DFT results

Crystal  Case  Theory  Remark  Apparent barrier (transition state vs. separated reactants) [eV]  Energy barrier with respect to the adsorbed state [eV]  Shift of the transition-state energy by the inhibitor, inhibited less uninhibited surface, each at its best site [eV]
amorphous SiO$_{2}$ with 4.1 OH/nm²  reaction Mo(cht)(CO)3 → Mo(cht)(CO)2* + CO (Mo(cht)(CO)3 = tricarbonyl(cycloheptatriene)molybdenum) at a full inhibitor layer of butylphosphonic acid (bound by BuPO3H2 + OH* → PC4H10O3* + H2O; 3.4 per nm²), less one molecule per cell,, 1.45 nm² of surface per supercell  optB88-vdW//r2SCAN+rVV10  not checked against measurements; a spectator ligand has slipped on or left its metal; from a constrained structure, not a true saddle; one patch of a glass that a learned potential made; the slab has a lower form  1.14  2.17  0.73